We ran DFT (r2SCAN) on the (0 0 1) facet of lanthanum aluminum germanide [I41md] (a half-occupied layer of La termination above Ge) and found that its work function is 2.65 eV. When the (0001) facet of ZnPtAsO6 [P-31c] (a half-occupied layer of Zn termination above 3 O) is calculated with DFT (r2SCAN), the work function is 7.25 eV. We ran DFT (r2SCAN) on the (0 1 0) facet of Cu2CdSnSeS3 [Cm] (a half-occupied layer of CuS termination above CdSnSeS) and found that its work function is 5.62 eV. We ran DFT (r2SCAN) on the (0001) surface of V6C5 [P3112] (ending in half a plane of C over 3 V) and found that its work function is 5.41 eV. When the (1 1 1) facet of L21 TbAg2In (Ag termination above In) is calculated with DFT (r2SCAN), the work function is 3.89 eV. We ran DFT (r2SCAN) on the (100) surface of La2Pt3CuSi4 [P-4m2] (ending in LaPtCuSi2 over LaPt2Si2) and found that its work function is 3.99 eV. We ran DFT (r2SCAN) on the (101) surface of Sc3As2 [Pnma] (ending in Sc over Sc and ScAs2) and found that its work function is 3.07 eV. We ran DFT (r2SCAN) on the (0001) facet of Mg2Rh3Sb2 [R3m] (Mg termination above Rh and Sb) and found that its work function is 3.48 eV.